Hf2Zr3S10, Cl substituting for S (site 2 of 5) in a sheet, 1 in 20 | PBE | energy of substitution: -0.30 eV
α-quartz BeF2 in P3121, (0001) surface, 8.8 Å film | r²SCAN | γ_surf: 0.95 J/m^2
BaSr₂Sn₃O₉ in P3̄m1 | PBEsol | hole effective mass mh* harmonically averaged over directions: 1.002 m₀
(100)-oriented LiLaBi₂ surface in P4/nmm, 9.1 Å thick layer | PBEsol+D3(BJ) | calculated band-gap energy: 0.00 eV